A dilute F solute on B's site in AlB2-type TaB2 in P6/mmm was studied in r²SCAN, where its heat of solution ΔH_sol at the solubility limit equals 4.46 eV, its volume change ΔV equals 7.7 Å³ per solute atom and its strongest solute–vacancy binding energy among neighboring sites equals 1.24 eV.